* bilayer of a-Al2O3 on top of a-In3GaZn2O8, O atom (bonded to 2 Al at 1.82 to 1.91 Å, 1 In at 2.16 Å and 1 Zn at 2.18 Å; 2.5 Å from the defect's centre; 0.6 Å into the amorphous Al2O3 from the interface) at an O vacancy (charge +2; 0.4 Å into the amorphous Al2O3 from the interface) in a stack: r²SCAN ΔSCF on HSE06 geometries (remark: atoms' shifts narrowly missed their lab check; one small model of the interface; includes a wider rearrangement of the stack) core-level O 1s binding-energy shift (relative to the mean line inside the amorphous Al2O3 without the defect) 0.45 eV
* bilayer of a-Al2O3 on top of a-SiO2, O atom (bonded to 3 Al at 1.78 to 1.83 Å; 2.5 Å from the defect's centre; 0.6 Å into the amorphous Al2O3 from the interface) at interstitial H (charge -1; 1.4 Å into the amorphous SiO2 from the interface) in a stack: r²SCAN ΔSCF on HSE06 geometries (remark: atoms' shifts narrowly missed their lab check; one small model of the interface) core-level O 1s binding-energy shift (relative to the mean line inside the amorphous Al2O3 without the defect) -0.12 eV
* am-HfO2 with a surface OH concentration of 6.7 per nm², O atom (in C4H10O3P; bonded to P, and to Hf of the surface) of reacted BuPO3H2 (split into C4H10O3P (on Hf) and H (on O)), coverage = 0.42/nm2: HSE06 ΔSCF on r²SCAN+rVV10 geometries (remark: not checked against measurements; one small patch, and a learned potential made the glass; other products may be lower) core-level O 1s binding-energy shift (relative to O bonded to P in gaseous BuPO3H2) -0.96 eV
* bilayer of a-HfO2 on top of a-Al2O3, O atom (bonded to 4 Al at 1.81 to 2.04 Å; 4.4 Å from the defect's centre; 4.1 Å into the amorphous Al2O3 from the interface) at an O vacancy (charge +2; 3.1 Å into the amorphous Al2O3 from the interface) in a stack: PBEsol ΔSCF on HSE06 geometries (remark: atoms' shifts narrowly missed their lab check; one small model of the interface; atoms move off their sites; the defect has rebonded away from its first site) core-level O 1s binding-energy shift (relative to the mean line inside the amorphous Al2O3 without the defect) 1.46 eV, initial-state part of the O 1s shift (relative to the mean line inside the amorphous Al2O3 without the defect) 1.43 eV, final-state (screening) part of the O 1s shift (relative to the mean line inside the amorphous Al2O3 without the defect) 0.03 eV
* HfO2/SiO2/Si(001), O atom (bonded to 3 Hf at 2.03 to 2.17 Å; 5.2 Å from the defect's centre; 1.1 Å into the amorphous HfO2 from the SiO2/HfO2 interface nearest the channel's upper face) at an O vacancy (charge 0; 0.1 Å into the amorphous SiO2 from the SiO2/HfO2 interface nearest the channel's upper face) in a stack: HSE06 ΔSCF (remark: atoms' shifts narrowly missed their lab check; one small model of the interface; includes this model's interface dipole) core-level O 1s binding-energy shift (relative to the mean line inside the amorphous SiO2 on the channel's upper face without the defect) -1.51 eV
* HfO2 on Si(001), O atom (bonded to 1 Si at 1.61 Å and 1 Hf at 1.98 Å with an angle of 155°; 3.2 Å from the defect's centre; 0.9 Å into the amorphous HfO2 from the interface) at a Si dangling bond (backed by three Si) (charge 0; spin moment 1 μB; 0.7 Å into the Si from the interface) in a stack: HSE06 ΔSCF (remark: atoms' shifts narrowly missed their lab check; one small model of the interface; the mean of any spin-split line) core-level O 1s binding-energy shift (relative to the mean line inside the amorphous HfO2 without the defect) -0.18 eV
* amorphous phase of In-Ga-Zn-O with 2:3:1 cation stoichiometry, O atom (of a hydroxyl; neighbours Ga at 2.10 Å (which has 6 O), In at 2.29 Å (6 O), Zn at 2.32 Å (5 O); H at 0.989 Å; 0.99 Å from the defect) at interstitial H (charge +1; as a hydroxyl; nearest metals Ga at 2.5 Å, Zn at 2.6 Å, Zn at 2.8 Å, In at 2.9 Å and In at 2.9 Å): HSE06 ΔSCF on r²SCAN geometries (remark: a learned potential made the glass; without the cell's charged background, about 0.2 eV higher per unit of positive charge) core-level O 1s binding-energy shift (relative to its element's mean in the defect-free film) 0.89 eV
* monoclinic ZrO2, Y_Zr-La_Zr complex, charge 0, atom: O with 1 O at 1.50 Å, 2 Zr at 2.13 to 2.82 Å, 1 Y at 2.20 Å and 1 La at 2.57 Å, 2.2 Å from the defect: r²SCAN ΔSCF (remark: such values missed their lab check; less sure, as charge may have moved towards the hole) core-level O 1s binding-energy shift (relative to the same site in the perfect crystal) 3.10 eV, core-level O 1s binding-energy shift (relative to the mean over O's sites in the perfect crystal) 2.88 eV, final-state (screening) part of the O 1s shift (relative to the same site in the perfect crystal) -0.04 eV
* rutile TiO2, Mg_Ti-F_O complex, charge -1, atom: O with 2 Ti at 1.85 to 1.89 Å and 1 Mg at 2.04 Å, 2.0 Å from the defect: r²SCAN ΔSCF (remark: such values missed their lab check) core-level O 1s binding-energy shift (relative to the perfect crystal) -0.18 eV, initial-state part of the O 1s shift (relative to the perfect crystal) -0.30 eV, final-state (screening) part of the O 1s shift (relative to the perfect crystal) 0.12 eV
* amorphous In-Ga-Zn oxide (In:Ga:Zn = 1:1:4), O atom (neighbours Ga at 1.87 Å (which has 4 O), Zn at 1.96 Å (4 O), In at 2.07 Å (4 O); 3.14 Å from the defect) at interstitial H (charge -1; as H on metal; nearest metals Zn at 1.9 Å, In at 1.9 Å, Zn at 2.2 Å, Zn at 2.5 Å and Zn at 3.2 Å): r²SCAN ΔSCF (remark: not checked against measurements; a learned potential made the glass; usually not the lowest form at this charge; includes a lasting rearrangement of the glass; without the cell's charged background, about 0.2 eV higher per unit of positive charge) core-level O 1s binding-energy shift (relative to its element's mean in the defect-free film) -0.10 eV
* amorphous In-Ga oxide (In:Ga = 2:1), O atom (of those within 4 Å) whose 1s level changes most at interstitial H (charge -1): LAK ΔSCF on r²SCAN geometries (remark: not checked against measurements; a learned potential made the glass; without the cell's charged background, about 0.2 eV higher per unit of positive charge; some sites aren't minima in HSE06; some sites include a lasting rearrangement of the glass; most sites probably have a lower form) core-level O 1s binding-energy shift (relative to its element's mean in the defect-free film, mean over the 6 sites where it's bonded to 3 In and 1 Ga) -0.15 eV, core-level O 1s binding-energy shift (relative to its element's mean in the defect-free film, mean over the 4 sites where it's bonded to 4 In) -0.36 eV
* bilayer of a-ZrO2 on top of a-Al2O3, O atom (bonded to 3 Zr at 2.02 to 2.21 Å; 2.3 Å from the defect's centre; 0.7 Å into the amorphous ZrO2 from the interface) at an O vacancy (charge 0; 1.8 Å into the amorphous ZrO2 from the interface) in a stack: HSE06 ΔSCF (remark: atoms' shifts narrowly missed their lab check; one small model of the interface) core-level O 1s binding-energy shift (relative to the mean line inside the amorphous ZrO2 without the defect) 0.04 eV
* Mo(110)/a-SiO2/Mo(110) MIM structure with 1.8 added oxygen atoms per nm², O atom (bonded to 1 Si at 1.61 Å and 1 Ti at 1.89 Å with an angle of 99°; bonded to the added Ti; 3.3 Å into the amorphous SiO2 from the electrode's outer plane) at Ti on Si's site (2.5 Å into the amorphous SiO2 from the electrode's outer plane) in a stack: PBEsol ΔSCF on r²SCAN geometries (remark: atoms' shifts narrowly missed their lab check; one small model of the interface; the stack has a lower, rebuilt form; includes a wider rearrangement of the stack; a final state screened by an electron from the metal, up to 1 eV under the poorly screened one) core-level O 1s binding-energy shift (relative to the same atom without the defect) -1.59 eV, initial-state part of the O 1s shift (relative to the same atom without the defect) -0.66 eV, final-state (screening) part of the O 1s shift (relative to the same atom without the defect) -0.93 eV
* amorphous phase of In-Ga-Zn-O with 3:1:2 cation stoichiometry, O atom (of a hydroxyl; neighbours Ga at 1.89 Å (which has 5 O), In at 2.27 Å (5 O); H at 0.973 Å; 0.97 Å from the defect) at interstitial H (charge -1; as a hydroxyl; nearest metals Ga at 2.4 Å, Ga at 2.5 Å, In at 2.6 Å, In at 2.7 Å and Zn at 3.2 Å): r²SCAN ΔSCF (remark: a learned potential made the glass; it may ionize in a larger cell; metals trap two of the electrons, and in HSE06 such forms are almost never as stable as charge +1; without the cell's charged background, about 0.2 eV higher per unit of positive charge) core-level O 1s binding-energy shift (relative to its element's mean in the defect-free film) 1.46 eV
* bilayer of a-HfO2 on top of a-In2O3, O atom (bonded to 1 H at 0.97 Å and 2 In at 2.09 to 2.18 Å; bonded to the added H; 2.7 Å into the amorphous In2O3 from the interface) at interstitial H (charge +1; 2.1 Å into the amorphous In2O3 from the interface) in a stack: PBEsol ΔSCF on HSE06 geometries (remark: atoms' shifts narrowly missed their lab check; one small model of the interface) core-level O 1s binding-energy shift (relative to the same atom without the defect) 1.62 eV, initial-state part of the O 1s shift (relative to the same atom without the defect) 0.87 eV, final-state (screening) part of the O 1s shift (relative to the same atom without the defect) 0.75 eV
* Ga2O3 (amorphous), O atom (of those within 4 Å) whose 1s level changes most at an O vacancy (charge +2): r²SCAN ΔSCF (remark: not checked against measurements; a learned potential made the glass; without the cell's charged background, about 0.2 eV higher per unit of positive charge; some sites aren't minima in HSE06; some sites include a lasting rearrangement of the glass) core-level O 1s binding-energy shift (relative to its element's mean in the defect-free film, mean over 39 sites) 0.34 eV, core-level O 1s binding-energy shift (relative to its element's mean in the defect-free film, lowest of 39 sites) -1.15 eV, core-level O 1s binding-energy shift (relative to its element's mean in the defect-free film, highest of 39 sites) 1.13 eV, core-level O 1s binding-energy shift (relative to its element's mean in the defect-free film, mean over the 34 sites where it's bonded to 3 Ga) 0.41 eV, core-level O 1s binding-energy shift (relative to its element's mean in the defect-free film, mean over the 3 sites where it's bonded to 4 Ga) 0.34 eV
* 4H-SiC, O_i-Be_Si complex, 4H polytype, charge -2, on the Si site with 4 C at 1.89 to 1.90 Å, atom: O with 1 C at 1.43 Å, 1 Be at 1.53 Å and 1 Si at 1.82 Å, part of the defect: HSE06 ΔSCF on r²SCAN geometries (remark: such values missed their lab check) core-level O 1s binding-energy shift (relative to O on C's site at charge +2) -4.07 eV
* amorphous InGaZnO4, hydroxyl's O at interstitial H (charge +1): r²SCAN ΔSCF (remark: a learned potential made the glass; without the cell's charged background, about 0.2 eV higher per unit of positive charge; some sites aren't minima in HSE06; some sites include a lasting rearrangement of the glass) core-level O 1s binding-energy shift (relative to its element's mean in the defect-free film, mean over the 7 sites where it's bonded to 2 In and 1 Ga) 1.63 eV, core-level O 1s binding-energy shift (relative to its element's mean in the defect-free film, mean over the 9 sites where it's bonded to 1 In and 1 Ga) 1.16 eV
* Cu(111) (clean surface), O atom (bonded to H and P; one of 2 alike) of intact adsorbed BuPO3H2, coverage = 0.67/nm2: r²SCAN ΔSCF on r²SCAN+rVV10 geometries (remark: not checked against measurements) core-level O 1s binding-energy shift (relative to O bonded to H and P in gaseous BuPO3H2, after adding the adsorbate-free surface's work function) -1.59 eV, initial-state part of the O 1s shift (relative to O bonded to H and P in gaseous BuPO3H2, after adding the adsorbate-free surface's work function) 0.95 eV, final-state (screening) part of the O 1s shift (relative to O bonded to H and P in gaseous BuPO3H2, after adding the adsorbate-free surface's work function) -2.54 eV
* non-crystalline In-Ga oxide of metal composition In:Ga = 1:2, O atom (neighbours Ga at 1.85 Å (which has 4 O), Ga at 1.90 Å (5 O), In at 2.11 Å (5 O); 2.6 Å from the defect) at an O vacancy (charge +2; the missing O was bonded to 3 Ga; nearest metals Ga at 1.8 Å, Ga at 2.1 Å, Ga at 2.8 Å, In at 3.1 Å and Ga at 3.5 Å): r²SCAN ΔSCF (remark: not checked against measurements; a learned potential made the glass; without the cell's charged background, about 0.2 eV higher per unit of positive charge) core-level O 1s binding-energy shift (relative to its element's mean in the defect-free film) 0.26 eV
* non-crystalline Ga-Zn oxide of metal composition Ga:Zn = 2:1, O atom (of a hydroxyl; neighbours Ga at 1.88 Å (which has 5 O), Zn at 2.01 Å (5 O); H at 0.972 Å; 0.97 Å from the defect) at interstitial H (charge -1; as a hydroxyl; nearest metals Ga at 2.4 Å, Zn at 2.5 Å, Zn at 2.7 Å, Ga at 3.2 Å and Ga at 3.2 Å): r²SCAN ΔSCF (remark: a learned potential made the glass; metals trap two of the electrons; without the cell's charged background, about 0.2 eV higher per unit of positive charge) core-level O 1s binding-energy shift (relative to its element's mean in the defect-free film) 1.20 eV
* 1.5% biaxially compressed SiO2/Si(001), O atom (bonded to 2 Si at 1.60 to 1.71 Å with an angle of 140°; 3.0 Å from the defect's centre; 1.8 Å into the amorphous SiO2 from the interface) at interstitial O (charge -1; spin moment 1 μB; 4.1 Å into the amorphous SiO2 from the interface) in a stack: r²SCAN ΔSCF on HSE06 geometries (remark: atoms' shifts narrowly missed their lab check; one small model of the interface; the mean of any spin-split line; includes a wider rearrangement of the stack; atoms move off their sites; a lower structure may be missing; not converged with the cell's size) core-level O 1s binding-energy shift (relative to the same atom without the defect) -1.76 eV
* periclase (MgO), point defect Os_Mg, charge 0, atom: O with 5 Mg at 2.05 to 2.10 Å and 1 Os at 2.18 Å, 2.2 Å from the defect: PBEsol ΔSCF on r²SCAN geometries (remark: such values missed their lab check) core-level O 1s binding-energy shift (relative to the perfect crystal) 0.22 eV
* orthorhombic Hf0.5Zr0.5O2 between TiN(111) electrodes with 5.6 more O per nm², added O atom (bonded to 1 Hf at 2.04 Å and 3 Ti at 2.13 to 2.15 Å; 1.2 Å outside the electrode's outer plane that the polarization points towards) at interstitial O (1.2 Å outside the electrode's outer plane that the polarization points towards) in a stack: PBEsol ΔSCF on r²SCAN geometries (remark: atoms' shifts narrowly missed their lab check; one small model of the interface; the oxide has a head-to-head domain wall; includes a wider rearrangement of the stack; atoms move off their sites; the shift's zero is unsure by a few tenths of an eV) core-level O 1s binding-energy shift (relative to the mean line 3 to 5.5 Å from the metal in the orthorhombic Hf0.5Zr0.5O2 without the defect) -0.35 eV, initial-state part of the O 1s shift (relative to the mean line 3 to 5.5 Å from the metal in the orthorhombic Hf0.5Zr0.5O2 without the defect) 0.04 eV, final-state (screening) part of the O 1s shift (relative to the mean line 3 to 5.5 Å from the metal in the orthorhombic Hf0.5Zr0.5O2 without the defect) -0.39 eV